Q: What does r²SCAN+rVV10 give for LaSnBi in Cmcm?
A: The shear modulus is 35.2 GPa, the E is 87.5 GPa, the Poisson's ratio is 0.24, the crystallographic density D_x is 8.31 g/cm^3, the bulk modulus under hydrostatic loading is 55.7 GPa and the A^U is 0.47.

Task: estimate the r²SCAN+rVV10 result for Cu2SnTe3 in Imm2.
Answer: shear modulus 23.2 GPa, E 61.1 GPa, Poisson's ratio 0.31, crystallographic density D_x 6.16 g/cm^3, bulk modulus under hydrostatic loading 54.5 GPa and A^U 0.78
Measurements on Cu2SnTe3 (cubic, F-43m) find a density of 6.29 g/cm³ (X-ray density, X-ray diffraction).